When tetragonal As2Ba2OSr2 [No. 139] is calculated with r²SCAN and r²SCAN+rVV10, the ε∞ is 7.21, the ε0 − ε∞ is 19.0, the refractive index is 2.69, the birefringence magnitude is 0.184, the sub-gap reflectivity R is 0.209 and the electronic polarizability αe is 33.0 Å³ per formula unit.

We ran r²SCAN+U on infinite-layer LaNiO2 (temp. 300 K) and found that its intragrain lattice thermal conductivity along a for a grain size of 100 nm is 5.7 W/m-K, its b-axis lattice thermal conductivity of a single 100 nm grain is 5.7 W/m-K and its phonon thermal conductivity in the c direction inside one 100 nm grain is 5.1 W/m-K.

When triclinic AuF5Zn [No. 2] is calculated with r2SCAN, the phonon contribution to the Helmholtz free energy (T = 50 K) is 49 meV per atom, the phonon contribution to the Helmholtz free energy (T = 100 K) is 45 meV per atom, the phonon contribution to the Helmholtz free energy (T = 200 K) is 30 meV per atom, the phonon contribution to the Helmholtz free energy (T = 298 K) is 6 meV per atom, the phonon contribution to the Helmholtz free energy (T = 600 K) is -108 meV per atom and the phonon contribution to the Helmholtz free energy (T = 1000 K) is -317 meV per atom.

When Dy-211 (BaCuDy2O5) is calculated with r2SCAN, the average phonon frequency of the Ba atoms is 100 cm⁻¹, the average phonon frequency of the Dy atoms is 147 cm⁻¹, the average phonon frequency of the Cu atoms is 217 cm⁻¹ and the average phonon frequency of the O atoms is 380 cm⁻¹.

We ran r2SCAN on langasite-type Al3O14Si2Sr3Ta and found that its u_rms of Si along c at 298 K is 0.068 Å, its root mean square atomic displacement (Si, ⊥ c, 298 K) is 0.070 Å, its u_rms of O along c at 298 K is 0.085 Å and its root mean square atomic displacement (O, ⊥ c, 298 K) is 0.093 Å.

We ran r²SCAN+SOC on monoclinic Cu2GeHgSTe3 [No. 8] (remark: The undoped crystal's own electrons and holes change the coefficient by 10 μV/K or more up to 10²⁰ per cm³ at 300 K, up to 10²⁰ at 600 K and up to 10²⁰ at 900 K, and the second set's often at heavier doping and lower temperature too. Those values, of which some even have their sign reversed, hang on the overlap, and on giving electrons and holes the same relaxation time. r2SCAN can close a real gap. HSE06 gives these bands a gap of 0.27 eV) and found that its Seebeck coefficient S of the undoped material in its most conductive direction at 300 K is 40 μV K⁻¹, its Seebeck coefficient S of the undoped material in its most conductive direction at 600 K is 28 μV K⁻¹, its Seebeck coefficient S of the undoped material in its most conductive direction at 900 K is 7 μV K⁻¹, its Seebeck coefficient S of the undoped material at 300 K along the axis of second-highest conductivity is -15 μV K⁻¹, its Seebeck coefficient S of the undoped material at 600 K along the axis of second-highest conductivity is -31 μV K⁻¹ and its Seebeck coefficient S of the undoped material at 900 K along the axis of second-highest conductivity is -41 μV K⁻¹.

We ran r2SCAN on triclinic As2Ba2O9Te [No. 2] and found that its wavenumber of the most intense infrared band is 671 cm⁻¹, its highest infrared intensity among the vibrational modes is 1116 km/mol, its total integrated IR intensity is 8828 km/mol and its maximum polar-mode LO frequency ωLO is 917 cm⁻¹.

When holes in RbVO2(SO4)·3H2O [P21] is calculated with r²SCAN+SOC (remark: The holes are so heavy that they may hop rather than move in bands, which the calculation assumes), the S (900 K, doping 1e+18 cm⁻³) is 883 μV K⁻¹, the S (900 K, doping 1e+19 cm⁻³) is 684 μV K⁻¹, the S (900 K, doping 1e+20 cm⁻³) is 486 μV K⁻¹ and the S (900 K, doping 1e+21 cm⁻³) is 287 μV K⁻¹.